Simulation summary

PBE+D3(BJ) gives Hf3SSe5 (space group P3m1, #156) (remark: doubtful: the gap is so narrow that the bands may be inverted) a CBM effective mass of 0.42 m_0.